* freestanding (001)-oriented antipolar Pbca HfO2 thin film with a thickness of 6 cation layers, Y one cation layer below the outermost, 2 Y-for-Hf substitution and 1 missing O per 52 Å² cell, nothing adsorbed, axes of the 10.0 × 5.2 × 5.0 Å cell: r²SCAN on r²SCAN+rVV10 geometries (remark: not checked against measurements; includes a lasting rearrangement of the host; includes a move of the O vacancy to the surface) solution energy (taking up bixbyite Y2O3 and giving off monoclinic HfO2) 0.024 eV per Y, change on doping in the vacuum-level step (face near the dopants minus far face) -0.53 eV